Relaxed structures from a DFT study of interstitial H near the interface of SiO2 on 4H-SiC(1-100)

They can include metastable forms and reference structures, such as a clean host or a free molecule. Learned potentials proposed many of the starting structures, and made any amorphous part.

A periodic cell (C160H9O138Si224, charge -1), relaxed in HSE06:
531
Lattice="12.3112 10.0772 0 -12.3112 10.0772 0 -0.1149 0.7693 25.09" pbc="T T T"
C 4.609 7.19 0.144
Si -4.701 5.268 0.205
Si 4.526 5.277 0.181
C 7.773 7.07 0.194
C -7.715 7.187 0.217
C 1.469 7.183 0.213
H -9.272 10.019 0.205
H 3.03 10.033 0.176
Si -4.679 15.239 0.204
Si 4.529 15.362 0.212
Si 1.466 5.294 0.312
C -1.62 7.032 0.341
Si 1.478 15.369 0.336
C 1.486 17.259 0.271
Si -1.59 5.145 0.361
C -4.665 7.07 0.385
Si -1.563 15.22 0.381
C -1.566 17.113 0.394
Si 6.166 7.77 1.049
Si 3.02 2.786 1.131
C -3.174 4.553 1.145
Si -6.149 7.742 1.145
Si 3.044 7.761 1.111
Si 6.093 12.781 1.143
Si 3.023 12.864 1.133
C -6.237 14.651 1.059
C 6.067 14.653 1.062
Si -3.138 2.716 1.235
Si -0.025 2.654 1.172
C -0.02 4.54 1.179
C 3.027 4.681 1.185
Si -3.181 7.731 1.167
Si -9.257 7.758 1.165
Si -0.07 7.752 1.159
Si 9.214 7.758 1.21
C -9.274 9.628 1.231
C -6.162 9.647 1.218
C -3.13 9.648 1.208
C -0.089 9.633 1.199
C 3.038 9.629 1.197
C 6.167 9.652 1.169
C 9.192 9.653 1.2
Si -0.025 12.718 1.171
Si -6.221 12.76 1.157
Si -3.13 12.764 1.243
C -3.16 14.613 1.151
C -0.013 14.608 1.195
C 3.026 14.752 1.208
Si -0.031 17.836 1.21
C -0.08 19.715 1.22
C 1.522 2.09 2.042
Si 1.489 10.265 2.041
Si 4.588 10.281 2.024
C -7.772 12.181 2.021
C 1.523 12.159 2.036
C 4.546 12.177 2.01
C -1.577 2.085 2.083
Si -10.816 10.273 2.062
Si -7.725 10.277 2.055
Si -4.654 10.26 2.112
Si -1.602 10.252 2.107
Si 7.661 10.272 2.099
Si 10.719 10.269 2.112
C -4.684 12.162 2.085
C -1.572 12.152 2.088
C 7.627 12.165 2.075
Si -6.211 5.231 2.886
Si -3.142 5.231 2.915
Si -0.04 5.205 2.948
Si 6.106 5.216 2.878
Si 3.037 5.253 2.947
C -6.217 7.123 2.949
C -0.038 7.104 2.932
C 3.046 7.141 2.908
C 6.146 7.116 2.851
Si -3.135 15.287 2.929
C -3.104 7.12 2.966
Si -0.032 15.275 2.964
Si 3.039 15.328 2.968
C -3.109 17.184 2.959
C -0.032 17.177 2.966
C 3.039 17.214 2.954
Si -1.578 2.712 3.839
Si 1.505 2.711 3.821
C -4.674 4.599 3.81
C -1.591 4.596 3.823
C 1.504 4.601 3.844
C 4.578 4.604 3.808
Si -4.658 7.731 3.826
Si -1.576 7.731 3.837
Si 1.501 7.746 3.812
Si 7.658 7.736 3.813
Si -7.731 7.753 3.835
Si 4.596 7.753 3.774
C -10.82 9.637 3.841
C -7.733 9.645 3.838
C 1.494 9.634 3.822
C 4.59 9.64 3.805
Si -7.75 12.789 3.805
Si -4.666 12.782 3.837
Si -1.575 12.777 3.842
Si 1.507 12.781 3.819
Si 4.565 12.788 3.8
Si 7.645 12.792 3.83
C -4.674 14.672 3.81
C -1.589 14.666 3.828
C 4.577 14.674 3.821
Si -1.57 17.81 3.847
Si 1.504 17.825 3.845
C -4.65 9.625 3.87
C -1.578 9.621 3.867
C 7.663 9.624 3.854
C 10.729 9.622 3.867
C 1.504 14.67 3.857
Si -0.039 0.188 4.731
C -0.038 2.085 4.715
Si -9.274 10.266 4.715
Si -6.195 10.263 4.72
Si -3.113 10.256 4.741
Si -0.037 10.26 4.723
Si 3.041 10.26 4.695
Si 6.118 10.266 4.707
Si 9.196 10.263 4.738
C -9.278 12.162 4.708
C -6.208 12.159 4.697
C -3.116 12.156 4.724
C -0.034 12.158 4.716
C 3.038 12.155 4.702
C 6.106 12.158 4.693
C 9.193 12.159 4.721
Si -4.658 5.229 5.587
Si -1.58 5.229 5.595
Si 1.498 5.229 5.614
Si 4.581 5.229 5.581
C -7.734 7.123 5.615
C -4.648 7.119 5.61
C -1.566 7.117 5.617
C 1.505 7.122 5.602
C 4.592 7.125 5.567
C 7.661 7.119 5.592
Si -4.659 15.304 5.588
Si -1.58 15.302 5.602
Si 1.499 15.303 5.626
Si 4.58 15.305 5.593
C -1.573 17.193 5.619
C 1.502 17.198 5.627
Si -0.043 2.71 6.484
Si 3.033 2.708 6.473
C -3.112 4.597 6.485
C -0.048 4.598 6.499
C 3.046 4.599 6.495
Si -6.185 7.744 6.485
Si -3.107 7.742 6.494
Si -0.036 7.742 6.501
Si 3.052 7.742 6.475
Si 6.126 7.747 6.469
C -9.276 9.633 6.495
C -6.187 9.633 6.493
C -3.101 9.632 6.512
C -0.034 9.63 6.5
C 3.041 9.631 6.477
C 6.125 9.633 6.48
C 9.206 9.633 6.508
Si -6.195 12.782 6.459
Si -3.108 12.782 6.492
Si -0.041 12.783 6.484
Si 3.035 12.781 6.47
Si 6.118 12.783 6.457
Si 9.202 12.786 6.49
C -6.199 14.67 6.465
C -3.114 14.672 6.484
C -0.051 14.673 6.504
C 3.044 14.671 6.504
C 6.114 14.67 6.47
Si -3.112 17.822 6.492
Si -0.04 17.82 6.511
Si 3.046 17.82 6.505
C -0.039 19.709 6.506
Si 4.583 10.261 7.349
C -7.731 12.156 7.327
C 4.582 12.155 7.325
C -1.568 2.09 7.397
C 1.487 2.082 7.36
Si -10.814 10.265 7.381
Si -7.729 10.26 7.359
Si -4.644 10.263 7.373
Si -1.563 10.266 7.396
Si 1.501 10.262 7.372
Si 7.665 10.265 7.369
Si 10.744 10.269 7.398
C -4.654 12.157 7.352
C -1.566 12.165 7.397
C 1.49 12.156 7.358
C 7.657 12.158 7.352
C 6.139 7.118 8.24
Si -6.195 15.303 8.229
Si 6.119 15.303 8.234
Si -3.105 5.229 8.26
Si -0.054 5.227 8.279
Si 3.048 5.224 8.278
C -6.17 7.117 8.255
C -3.101 7.122 8.274
C -0.039 7.119 8.288
C 3.058 7.119 8.266
Si -3.107 15.306 8.26
Si -0.056 15.303 8.283
Si 3.048 15.3 8.285
C -3.106 17.199 8.269
C -0.045 17.196 8.295
C 3.053 17.194 8.288
Si 1.481 2.699 9.124
C -4.658 4.596 9.095
C 1.484 4.589 9.147
Si -7.693 7.732 9.148
Si 1.51 7.743 9.149
Si 4.618 7.733 9.136
Si 7.67 7.75 9.147
C -7.719 9.616 9.125
C -4.632 9.634 9.146
C 4.593 9.617 9.117
C 7.677 9.634 9.142
Si -7.723 12.782 9.075
Si -4.652 12.785 9.114
Si 1.482 12.775 9.123
Si 4.589 12.783 9.074
Si 7.66 12.786 9.116
C -4.66 14.673 9.091
Si -1.563 2.715 9.183
C -1.587 4.606 9.211
C 4.604 4.595 9.163
Si -4.637 7.748 9.153
Si -1.582 7.748 9.183
C -10.817 9.63 9.161
C -1.554 9.638 9.177
C 1.498 9.63 9.153
C 10.753 9.639 9.179
Si -1.563 12.79 9.181
C -1.589 14.683 9.209
C 1.483 14.665 9.15
C 4.605 14.672 9.168
Si -1.587 17.827 9.184
Si 1.506 17.821 9.159
C -9.265 12.123 9.906
C -6.205 12.147 9.949
C 3.048 12.124 9.905
Si -9.255 10.227 10.007
Si 3.058 10.228 10.001
Si -6.184 10.264 9.989
Si -3.095 10.274 10.043
Si 6.125 10.265 9.985
Si 9.213 10.275 10.043
C 6.106 12.147 9.95
C -3.119 12.156 10.013
C 9.192 12.158 10.016
C -0.019 2.099 10.108
Si -0.024 10.271 10.084
C -0.018 12.175 10.106
Si -0.026 20.35 10.087
Si -4.663 5.235 10.838
Si -4.664 15.312 10.833
Si 1.479 5.235 10.911
C -7.645 7.114 10.935
C -4.629 7.134 10.938
C 1.517 7.126 10.927
C 4.666 7.114 10.923
C 7.678 7.135 10.931
Si 1.479 15.314 10.914
C 1.515 17.204 10.935
Si 4.647 5.22 10.97
Si -1.595 5.257 11.015
C -1.6 7.151 10.992
Si -1.596 15.335 11.011
Si 4.648 15.298 10.975
C -1.604 17.229 10.991
Si -9.279 12.774 11.6
Si 3.034 12.778 11.599
C 3.032 4.586 11.731
Si -6.243 12.753 11.697
Si 6.068 12.754 11.699
C 3.032 14.666 11.735
C -3.192 4.564 11.777
Si 3.11 7.696 11.763
Si -6.133 7.806 11.832
Si -0.03 7.761 11.806
Si 6.175 7.806 11.825
C -9.236 9.568 11.789
C 3.075 9.569 11.784
C -6.171 9.679 11.755
C -3.086 9.698 11.835
C 6.138 9.679 11.752
C 9.221 9.697 11.835
Si -3.102 12.763 11.779
Si 9.208 12.763 11.784
C -6.103 14.626 11.843
C -3.191 14.641 11.769
C 6.208 14.626 11.847
Si -0.033 17.842 11.805
Si 3.109 17.773 11.773
Si -0.013 2.751 11.922
C -0.047 4.648 11.925
Si -3.136 7.821 11.87
C -0.016 9.626 11.884
Si -0.014 12.831 11.918
C -0.049 14.728 11.922
Si -3.14 17.898 11.867
C -0.017 19.705 11.887
Si -7.718 10.281 12.639
Si 4.592 10.282 12.636
C 1.616 12.131 12.646
C -7.795 12.17 12.571
C -4.707 12.2 12.62
C 4.514 12.171 12.574
C 7.602 12.199 12.625
C 1.617 2.049 12.653
C -1.578 2.087 12.71
Si -10.736 10.219 12.694
Si 1.575 10.225 12.684
Si -4.66 10.334 12.661
Si 7.647 10.333 12.662
C -1.577 12.168 12.705
Si -1.545 10.296 12.79
Si 10.763 10.293 12.792
O -3.615 4.942 13.129
O -3.611 15.018 13.122
O 3.282 6.922 13.214
O 3.276 17.003 13.227
O -0.074 7.1 13.306
O -0.075 17.185 13.305
Si 2.988 5.333 13.432
Si 2.986 15.412 13.438
O -5.918 7.513 13.461
O 6.386 7.51 13.455
O -3.334 7.572 13.502
Si -5.15 14.521 13.498
Si 7.156 14.523 13.505
O -3.341 17.646 13.498
Si 0.083 5.506 13.611
Si 0.082 15.591 13.604
H -1.648 2.479 13.733
H -1.647 12.559 13.729
O 2.131 2.528 13.929
O 2.126 12.605 13.926
O -4.994 12.911 13.858
O 7.314 12.912 13.863
H -7.677 9.835 14.046
H 4.633 9.833 14.042
Si -8.539 12.86 14.103
Si 3.767 12.857 14.107
O 1.567 5.248 14.179
O -10.554 9.704 14.222
O -4.696 9.734 14.178
O 1.754 9.735 14.219
O 7.609 9.729 14.178
O 1.561 15.324 14.179
O 4.008 4.407 14.301
Si -4.645 8.108 14.332
Si 7.66 8.103 14.329
O 4.001 14.481 14.308
O 10.835 9.835 14.367
O -1.47 9.851 14.37
O -5.671 5.122 14.841
O -0.911 5.092 14.813
O -5.65 15.197 14.837
O -0.919 15.197 14.803
O -8.079 12.166 15.459
O 4.218 12.161 15.466
O 2.823 7.748 15.722
Si 1.795 9.009 15.658
Si 1.794 19.077 15.676
O 2.812 17.809 15.787
O -4.632 7.839 15.926
O 7.673 7.83 15.923
O 0.27 8.539 15.947
Si -1.096 9.417 15.891
Si -1.104 19.489 15.892
O 0.264 18.614 15.962
O -1.258 3.084 16.441
Si -0.947 4.671 16.374
O 5.122 6.421 16.42
O -1.218 13.16 16.377
Si -0.936 14.754 16.355
Si -6.167 15.242 16.361
Si 6.136 15.24 16.371
O -7.204 6.412 16.461
O -2.31 8.647 16.589
O -2.327 18.732 16.595
Si 4.034 7.535 16.792
O -9.987 10.1 16.751
O 2.319 10.088 16.759
O -0.784 10.686 16.827
O 11.514 10.688 16.812
Si -8.279 7.535 16.856
Si -8.079 12.921 16.89
Si 4.234 12.913 16.898
O -6.8 13.875 16.941
O 5.52 13.859 16.944
O 4.67 9.034 17.04
O 2.979 3.846 17.057
O 0.481 4.911 17.137
O -2.15 5.423 17.12
O -7.642 9.039 17.067
O 2.992 13.93 17.073
O 0.487 14.997 17.126
O -2.146 15.482 17.114
O -4.845 5.263 17.227
Si -3.76 8.342 17.237
Si 8.537 8.336 17.238
O -4.844 15.33 17.232
Si -0.572 12.128 17.439
Si -0.588 2.031 17.469
O 0.967 2.405 17.688
Si 3.644 10.142 17.704
Si -8.669 10.159 17.709
O 0.98 12.498 17.698
Si 1.569 3.904 17.819
Si 1.577 14.002 17.825
O 4.22 11.644 17.909
O -8.084 11.659 17.903
Si -3.492 5.516 18.019
O -4.435 9.634 17.986
O 7.827 9.614 17.988
Si -3.484 15.584 18.014
O 3.327 7.106 18.187
O -3.602 7.127 18.329
O -3.604 17.195 18.327
O 3.361 17.21 18.275
O -1.235 2.166 18.931
O -1.25 12.333 18.882
O -3.44 4.359 19.164
O -9.041 9.629 19.189
O 3.299 9.572 19.182
O -3.418 14.432 19.164
O 1.876 4.287 19.353
O 1.879 14.422 19.351
Si 3.514 7.996 19.529
Si -4.164 10.177 19.528
Si 8.084 10.197 19.517
Si -8.85 8.066 19.605
O -2.572 9.802 19.608
O 9.659 9.803 19.634
O -4.326 11.837 19.806
O 7.922 11.848 19.777
O 5.032 7.764 20
O -0.105 8.334 19.965
O -7.37 7.866 20.185
Si -3.691 13.308 20.336
Si 8.556 13.317 20.33
O -0.504 18.311 20.333
Si -1.007 2.205 20.535
O -5.161 9.295 20.491
O 7.121 9.315 20.526
Si -1.276 9.372 20.486
Si -0.95 12.299 20.477
O 2.2 17.759 20.518
O 2.404 7.53 20.572
Si 1.252 4.377 20.841
Si -1.563 19.482 20.756
O 0.502 5.818 20.939
Si 0.839 7.408 20.948
O -0.576 10.78 20.887
Si 1.276 14.474 20.85
O 0.197 3.164 21.005
O 0.242 13.246 20.984
O 0.485 15.884 21.007
O -2.394 2.803 21.093
Si 6.2 8.062 21.067
O 11.574 10.772 21.065
O -2.328 12.866 21.096
Si 0.71 17.487 21.067
O -5.354 6.612 21.235
Si -6.07 8.072 21.154
O 7.004 6.67 21.287
O -4.458 14.239 21.464
O 7.75 14.196 21.451
O -1.911 8.563 21.668
O 2.45 4.164 21.942
O 9.766 8.946 21.947
O 2.475 14.268 21.948
Si -4.474 5.6 22.169
O -2.96 6.236 22.244
Si -4.451 15.703 22.195
O -3.018 16.487 22.384
O 0.687 7.954 22.454
O 5.441 8.333 22.463
O -6.802 8.313 22.578
O 0.656 17.995 22.586
Si -2.717 7.776 22.764
O -4.158 8.455 22.929
O 2.937 9.024 23.147
Si -2.891 17.962 23.082
O -9.354 8.961 23.173
Si 2.74 4.513 23.497
Si 2.751 14.609 23.509
Si 1.395 8.805 23.617
Si 4.481 8.93 23.599
O -4.939 5.499 23.726
Si -7.812 8.902 23.668
O -11.535 10.304 23.721
O 0.732 10.303 23.684
O 5.008 10.478 23.729
O -4.962 15.525 23.733
Si 1.426 18.873 23.683
O 4.091 5.417 23.764
O -7.343 10.473 23.78
O 4.09 15.518 23.785
O 1.452 5.422 23.904
O 8.029 8.225 23.906
H -4.549 8.327 23.855
O -1.843 10.926 23.899
O 10.497 10.942 23.92
O -4.683 10.965 23.916
O 7.66 10.974 23.884
O 1.455 15.504 23.925
O -1.725 8.065 24.025
H -1.637 5.463 24.053
H -1.622 15.575 24.062
O -1.637 18.195 24.083
Si -0.326 1.034 24.593
O 2.849 3.269 24.574
Si -0.358 11.107 24.574
Si -6.152 11.169 24.612
Si 6.183 11.196 24.569
Si -3.256 11.267 24.636
Si 9.077 11.289 24.628
O 2.856 13.354 24.574
O -0.096 2.65 24.789
O -0.116 12.724 24.782
O -6.368 12.784 24.779
O 5.957 12.798 24.76
O -3.231 12.893 24.835
O 9.084 12.905 24.833
